Calculations on an O atom (bonded to 1 Ga and 3 Zn; to 1 Ga and 2 Zn without the defect; 3.40 Å from the defect) at an O vacancy (charge +2; the missing O was bonded to 1 In, 2 Ga and 1 Zn; nearest metals Ga at 1.9 Å, Ga at 2.0 Å, Zn at 2.1 Å, In at 2.5 Å and Zn at 3.7 Å) in underdense amorphous InGaZnO₄ of density 5.24 g/cm³ with r2SCAN (remark: such values missed their lab check; a learned potential made the glass; includes a lasting rearrangement of the glass) yield a ¹⁷O NMR quadrupolar coupling parameter C_Q of -1.59 MHz and a quadrupole asymmetry parameter η of 0.43.